Calculated properties

Zn2SiO4 [I-42m] by r2SCAN → root-mean-square displacement of Zn along one axis at 298 K 0.088 Å, root-mean-square displacement of Si along one axis at 298 K 0.075 Å, root-mean-square displacement of O along one axis at 298 K 0.090 Å